Computed values

CsBa2 (P63/mmc)
functional: DFT-LDA
DOS within ~0.4 eV of EF: 1.486 states/eV per atom

Fe5CuSe6 (No. 164), ε_[11-20] = -3%, uniaxial
functional: DFT (PBE)
DOS within ~0.4 eV of EF: 0.974 states/eV per atom
degree of spin polarisation around EF: -37.96 %
maximum local spin moment: 2.338 μB

GaVMg14 (No. 38)
functional: PBE+D3(BJ)-ATM
DOS within ~0.4 eV of EF: 0.496 states/eV per atom
degree of spin polarisation around EF: 8.53 %
maximum local spin moment: 2.542 μB

CrW3O12 (No. 123)
functional: DFT (PBEsol)
DOS within ~0.4 eV of EF: 0.294 states/eV per atom

Hf3O (No. 149), using the Ti3O cell parameters
functional: DFT (PBE)
DOS within ~0.4 eV of EF: 0.382 states/eV per atom

Ga6N5As (No. 8)
functional: r2SCAN meta-GGA
DOS within ~0.4 eV of EF: 0.037 states/eV per atom

ZrWSe2Te2 (No. 156), using the WReSe2Te2 cell parameters
functional: rev-vdW-DF2
DOS within ~0.4 eV of EF: 0.511 states/eV per atom

Pt4TiTe6Se4 (No. 156), (0001)-plane biaxial strain: +1.2%
functional: DFT-LDA
remark: doubtful
DOS within ~0.4 eV of EF: 0.398 states/eV per atom

PdN6H12O4 (No. 12), (001)-plane biaxial strain: +1.2%
functional: rev-vdW-DF2
DOS within ~0.4 eV of EF: 0.247 states/eV per atom
strain-induced change in total energy: -0.132 meV per atom
⟨σ∥⟩ (tension positive): 0.482 GPa

Ni8CoMn3 (No. 47)
functional: DFT (PBE)
DOS within ~0.4 eV of EF: 1.076 states/eV per atom
degree of spin polarisation around EF: 14.77 %
maximum local spin moment: 3.047 μB

W3NbS8 (No. 25), (010)-plane biaxial strain: -1%
functional: GFN1-xTB (tight binding)
DOS within ~0.4 eV of EF: 0.305 states/eV per atom
strain-induced change in total energy: 2.039 meV per atom
⟨σ∥⟩ (tension positive): -2.162 GPa

ordered Hf0.5Zr0.5C (No. 166)
functional: DFT (PBE)
DOS within ~0.4 eV of EF: 0.153 states/eV per atom